r²SCAN predicts that InY4 (I4/m) has a minimum Y–Y interatomic distance of 3.38 Å and a nearest-neighbour Y–In distance of 3.45 Å.

r²SCAN predicts that Pd20Er3P6 (Fm-3m) has a nearest-neighbour Pd–P distance of 2.37 Å and a nearest-neighbour Er–Pd distance of 2.82 Å.

r²SCAN predicts that Au12Cu6Pd (R-3) has a nearest-neighbour Cu–Au distance of 2.69 Å and a nearest-neighbour Pd–Au distance of 2.86 Å.

r²SCAN+rVV10 predicts that AgBr2Cl5 (P1) has a minimum Cl–Cl interatomic distance of 2.15 Å, a nearest-neighbour Br–Cl distance of 2.23 Å and a nearest-neighbour Ag–Cl distance of 2.47 Å.

r²SCAN predicts that Ir5RhTi2 (Amm2) has a minimum Ir–Ir interatomic distance of 2.70 Å, a nearest-neighbour Rh–Ir distance of 2.70 Å, a nearest-neighbour Ti–Ir distance of 2.71 Å and a nearest-neighbour Ti–Rh distance of 2.71 Å.

r²SCAN gives Rh8Ni (I4/mmm) a minimum Rh–Rh interatomic distance of 2.65 Å and a nearest-neighbour Ni–Rh distance of 2.66 Å.

r²SCAN predicts that Co5MoTi6 (Immm) has a nearest-neighbour Ti–Co distance of 2.57 Å and a nearest-neighbour Ti–Mo distance of 2.62 Å.

r²SCAN predicts that Pd5Si2 (C2/c) has a nearest-neighbour Pd–Si distance of 2.35 Å.

r²SCAN predicts that InPdHf (P-62m) has a nearest-neighbour Pd–In distance of 2.68 Å and a nearest-neighbour Hf–Pd distance of 2.90 Å.

r²SCAN predicts that Fe2MnV (P4/mmm) has a nearest-neighbour Mn–Fe distance of 2.51 Å and a nearest-neighbour V–Fe distance of 2.51 Å.

r²SCAN predicts that LiGeS2 (P-1) has a nearest-neighbour Ge–S distance of 2.16 Å and a nearest-neighbour Li–S distance of 2.59 Å.

r²SCAN gives Y2LaS3 (P-3m1) a nearest-neighbour Y–S distance of 2.74 Å and a nearest-neighbour La–S distance of 2.94 Å.

r²SCAN gives MgCaBa2 (P4mm) a nearest-neighbour Ca–Mg distance of 3.44 Å, a nearest-neighbour Ba–Mg distance of 3.80 Å and a minimum Ba–Ba interatomic distance of 4.29 Å.

r²SCAN+U gives La3Co2O9 (Cc) a nearest-neighbour Co–O distance of 1.71 Å and a nearest-neighbour La–O distance of 2.57 Å.

r²SCAN gives Ag2C2O5 (P1) a nearest-neighbour C–O distance of 1.23 Å and a nearest-neighbour Ag–O distance of 2.34 Å.

r²SCAN+U predicts that Li2Mg2MnFeP4O16 (P1) has a nearest-neighbour P–O distance of 1.51 Å, a nearest-neighbour Mn–O distance of 1.91 Å, a nearest-neighbour Fe–O distance of 1.95 Å, a nearest-neighbour Li–O distance of 1.99 Å and a nearest-neighbour Mg–O distance of 1.99 Å.

r²SCAN gives Pd2Ni2Hf3As4 (Pm) a nearest-neighbour Ni–As distance of 2.37 Å, a nearest-neighbour Pd–As distance of 2.48 Å and a nearest-neighbour Hf–As distance of 2.58 Å.

r²SCAN gives AgAl7 (Fm-3m) a nearest-neighbour Ag–Al distance of 2.84 Å and a minimum Al–Al interatomic distance of 2.84 Å.

r²SCAN predicts that Sn3Zr5Ge (P6_3/mcm) has a nearest-neighbour Zr–Ge distance of 2.72 Å, a minimum Zr–Zr interatomic distance of 2.95 Å and a nearest-neighbour Zr–Sn distance of 2.99 Å.

r²SCAN predicts that GdKP4O12 (P2_1) has a nearest-neighbour P–O distance of 1.48 Å, a nearest-neighbour Gd–O distance of 2.32 Å and a nearest-neighbour K–O distance of 2.76 Å.

r²SCAN predicts that PtCuAsSe2 (Cmc2_1) has a nearest-neighbour Cu–Se distance of 2.36 Å, a nearest-neighbour As–Se distance of 2.43 Å and a nearest-neighbour Pt–As distance of 2.49 Å.

r²SCAN gives CuCs4Ge2O7 (P-1) a nearest-neighbour Ge–O distance of 1.72 Å, a nearest-neighbour Cu–O distance of 1.97 Å and a nearest-neighbour Cs–O distance of 2.95 Å.

r²SCAN gives UMoO6 (P21/c) a nearest-neighbour Mo–O distance of 1.76 Å and a nearest-neighbour U–O distance of 1.77 Å.

r²SCAN predicts that RuSi (Pnma) has a nearest-neighbour Ru–Si distance of 2.44 Å.

r²SCAN gives Sc2Ir12B7 (P-6) a nearest-neighbour Ir–B distance of 2.06 Å and a nearest-neighbour Sc–B distance of 2.76 Å.

r²SCAN predicts that CaB2C2 (P4/mbm) has a nearest-neighbour B–C distance of 1.52 Å and a nearest-neighbour Ca–C distance of 2.74 Å.

r²SCAN+U predicts that Sr4LaTi5O15 (C2/m) has a nearest-neighbour Ti–O distance of 1.95 Å, a nearest-neighbour La–O distance of 2.71 Å and a nearest-neighbour Sr–O distance of 2.74 Å.

r²SCAN+rVV10 predicts that LiNa2Br3 (Immm) has a nearest-neighbour Li–Br distance of 2.78 Å and a nearest-neighbour Na–Br distance of 2.89 Å.

r²SCAN+U predicts that FeCaO2Br (C2/m) has a nearest-neighbour Fe–O distance of 1.90 Å, a nearest-neighbour Ca–O distance of 2.29 Å and a nearest-neighbour Ca–Br distance of 3.02 Å.

r²SCAN predicts that AuRu2La6 (C2/m) has a nearest-neighbour La–Ru distance of 2.40 Å and a nearest-neighbour La–Au distance of 3.06 Å.

r²SCAN gives InBa2 (I4/mmm) a nearest-neighbour Ba–In distance of 3.64 Å.

r²SCAN predicts that ZrTaOs (Imma) has a nearest-neighbour Ta–Os distance of 2.66 Å and a nearest-neighbour Zr–Os distance of 2.98 Å.